First-principles data

O5 Ti1 W1 [Pmn2_1] by CHGNet 0.3.0 (machine-learned potential) => Hill shear modulus 42.90 GPa, Young's modulus (Voigt–Reuss–Hill average) 117.2 GPa, Hill-averaged Poisson ratio 0.366, isotropic aggregate V_P 6.100 km s⁻¹, polycrystalline transverse sound velocity 2.804 km s⁻¹, Debye temperature from elastic constants 394.5 K
Bi1 In1 Mn2 O6 [R3] by CHGNet 0.3.0 (machine-learned potential) => Hill shear modulus 31.46 GPa, Young's modulus (Voigt–Reuss–Hill average) 85.11 GPa, elastic tensor component C11 163.4 GPa, elastic tensor component C12 106.2 GPa, elastic tensor component C13 65.29 GPa, elastic tensor component C33 107.5 GPa
ordered Ta0.5Nb0.5Te4 [P422] by MACE-MPA-0 (machine-learned potential) => Hill shear modulus 25.55 GPa, Young's modulus (Voigt–Reuss–Hill average) 63.74 GPa, elastic tensor component C11 88.12 GPa, elastic tensor component C12 30.68 GPa, elastic tensor component C13 16.61 GPa, elastic tensor component C33 77.56 GPa
wurtzite SiGe [P63mc] by GFN1-xTB (tight binding) => Hill shear modulus 37.59 GPa, Young's modulus (Voigt–Reuss–Hill average) 96.75 GPa, total-energy difference E − E_Cm 31.01 meV/atom, Hill-averaged Poisson ratio 0.287, H_V (empirical estimate) 5.676 GPa
ordered InAs0.5Sb0.5 [P-4m2] by DFT-PBEsol => Hill shear modulus 22.83 GPa, Young's modulus (Voigt–Reuss–Hill average) 59.19 GPa, elastic tensor component C11 83.65 GPa, elastic tensor component C12 23.62 GPa, elastic tensor component C13 38.22 GPa, elastic tensor component C33 68.92 GPa
As3 Ga2 In2 N1 [Pm] by DFT-PBEsol (remark: doubtful) => Hill shear modulus 33.80 GPa, Young's modulus (Voigt–Reuss–Hill average) 87.58 GPa, Hill-averaged Poisson ratio 0.296, H_V (empirical estimate) 5.103 GPa, isotropic aggregate V_P 4.482 km s⁻¹, polycrystalline transverse sound velocity 2.414 km s⁻¹
Ag1 Bi1 In1 Ni2 [P3m1] by SevenNet-0 (machine-learned potential) => Hill shear modulus 19.38 GPa, Young's modulus (Voigt–Reuss–Hill average) 54.14 GPa, elastic tensor component C11 118.9 GPa, elastic tensor component C12 79.96 GPa, elastic tensor component C13 67.17 GPa, elastic tensor component C33 119.9 GPa
rock-salt SnSe [Fm-3m], at the lattice parameters of PbSe by PET-MAD-S 1.6 (machine-learned potential) => Hill shear modulus 22.36 GPa, Young's modulus (Voigt–Reuss–Hill average) 55.55 GPa, elastic tensor component C11 81.37 GPa, elastic tensor component C12 13.25 GPa, elastic tensor component C44 16.76 GPa, Hill-averaged Poisson ratio 0.242 [measured: unstrained SnSe (Pnma): Poisson's ratio = 0.37 (ultrasonic pulse echo); unstrained SnSe (α, Pnma): shear modulus = 16 GPa, Young's modulus = 39 GPa]